Calculated properties

formula, theory, remark, harmonic heat capacity (100 K) [J/(g K)], harmonic heat capacity (150 K) [J/(g K)], harmonic heat capacity (200 K) [J/(g K)], harmonic heat capacity (250 K) [J/(g K)], harmonic heat capacity (300 K) [J/(g K)], harmonic heat capacity (400 K) [J/(g K)]
"a-Si0.652B0.12N0.228:H (8 at.% H, 2.279 g/cm3)", r2SCAN+rVV10, a learned potential made the glass; the alloy has partly unmixed, 0.270, 0.442, 0.581, 0.689, 0.773, 0.890
"a-S-Sb (46 at.% Sb, balance S)", r2SCAN+rVV10, a learned potential made the glass, 0.219, 0.268, 0.294, 0.309, 0.318, 0.327